Task: estimate the r2SCAN-D4//ωB97X-D3(BJ) result for the gas-phase dissociative ionization e⁻ + HfF3(NMe2) → HfF3 + NMe2⁺ + 2 e⁻ (remark: not checked against measurements; a ground state's spin is unsure; the ion is taken intact, though it has a lower isomer).
Answer: thermochemical threshold energy at 0 K 12.52 eV

Task: estimate the CCSD(T)//ωB97X-D3(BJ) result for the gas-phase dissociative electron attachment e⁻ + FeBr2(CO) → FeBr2⁻ + CO (remark: not checked against measurements).
Answer: thermochemical threshold energy at 0 K -1.55 eV